When an O atom (bonded to 1 In, 1 Ga and 1 Zn; 2.68 Å from the defect) at an O vacancy holding one H (charge -1; as H on metal; the missing O was bonded to 2 In, 1 Ga and 1 Zn; nearest metals In at 1.9 Å, Ga at 1.9 Å, Zn at 2.0 Å, In at 2.7 Å and Ga at 3.6 Å) in a-InGaZnO4 obtained at a quenching rate of 270 K ps⁻¹ is calculated with r2SCAN (remark: not checked against measurements; a learned potential made the glass; it may ionize in a larger cell; metals trap two of the electrons, and in HSE06 such forms are almost never as stable as charge +1; without the cell's charged background, about 0.2 eV higher per unit of positive charge; with the core hole its sign may differ), the initial-state O 1s binding-energy shift (relative to its element's mean in the defect-free film) is -0.25 eV and the initial-state O 1s binding-energy shift (relative to the same atom without the defect) is -0.22 eV.